Simulation summary

- gallium monoarsenide, Te-vacancy pair (TeAs–VGa), charge -1, spin 1/2, about Cs symmetry, nucleus: As with 3 Ga at 2.45 Å, with the most spin: r2SCAN on HSE06 geometries (remark: sensitive to the k-mesh; the isotropic part lacks core polarization; in a test radical the isotropic part was over 25% off the all-electron value) ⁷⁵As isotropic hyperfine coupling constant a$_{iso}$ 315 MHz, axial component T of the As-75 hyperfine tensor (A∥ = a$_{iso}$ + 2T) 138 MHz